DFT results

formula & symmetry & case & experiment & theory & remark & result \\
\hline
La6As2SbBi3 & C2/m & - & - & PBEsol & - & calculated band gap 0.00 eV \\
LiAgIn2Se4 & I-4 & -1% biaxial strain in the (100) plane & - & HSE06 & - & calculated smallest direct gap 1.806 eV; hole mass (harmonic mean over directions) 0.510 m_e; energy relative to the unstrained cell 0.747 meV/atom; mean in-plane stress, positive in tension -0.443 GPa \\
C$_{14}$H$_{14}$F$_{2}$N$_{2}$OZn & P$\bar{1}$ & - & - & HSE06+D3 & - & calculated band gap 2.78 eV \\
alpha-V$_{2}$O$_{5}$ & Pmmn & - & band gap 2.23 eV & HSE06 & doubtful: it relaxed to a cell whose proportions differ from the given one's by over 8% & calculated band gap 3.65 eV \\
Ti$_{4}$CrC$_{2}$N$_{3}$ & I4mm & - & - & HSEsol & not the ground state & density of states within about 0.2 eV of the Fermi level 0.245 states/eV per atom; spin polarisation near the Fermi level 11.48 %; largest spin moment on one atom 2.352 μB \\
Sn$_{4}$HgSe$_{5}$ & I4/mmm & - & - & WC & - & calculated band gap 0.00 eV \\
Pb$_{3}$S$_{2}$Te & P$\bar{3}$m1 & P3m1 ordered phase, 33% dissimilar pairs & - & mBEEF & doubtful: it includes the strain energy of another functional's geometry & energy of formation -0.49 eV per atom \\
TaMo$_{2}$Se$_{2}$Te$_{4}$ & P3m1 & - & - & rVV10 & - & density of states within about 0.2 eV of the Fermi level 0.495 states/eV per atom \\
Mn5Ru & P-62m & - & - & PET-OMat-S (machine-learned potential) & - & volume 11.2 Å³ per atom \\
Pt$_{3}$Rh$_{2}$Al & Cmmm & - & - & SevenNet-0 (machine-learned potential) & - & bulk modulus 185 GPa \\
Ba$_{2}$HfOS$_{3}$ & Immm & +0.5% (001) biaxial strain & - & SCAN0 & - & calculated band gap 3.53 eV \\
Hf$_{4}$IrZn$_{3}$ & Pmmm & - & - & r2SCAN & - & elastic Debye temperature 247.0 K \\
PdGeS$_{2}$Se & C2/m & -0.75% (010) biaxial strain & - & revTPSS & - & calculated smallest direct gap 1.318 eV \\
Ni2V2O7 & C2/c & on the lattice of Zn2V2O7 & - & PBEsol & doubtful: the gap is so narrow that the bands may be inverted & hole mass (harmonic mean over directions) 2.784 m_e \\
Sr3Al3Si2SbO14 & P321 & +0.75% biaxial strain in the (0001) plane & - & PBEsol & - & energy relative to the unstrained cell 0.629 meV/atom; mean in-plane stress, positive in tension 1.260 GPa \\
Ni$_{2}$Cu$_{4}$Al$_{9}$ & P$\bar{3}$m1 & - & - & MS-PBEl & - & density of states within about 0.4 eV of the Fermi level 0.236 states/eV per atom \\